Computed values

When DyTiO$_3$Cl (C2/m) is calculated with r2SCAN+rVV10 (remark: 4f moments left out), the net magnetization is 0.0 μ_B/atom.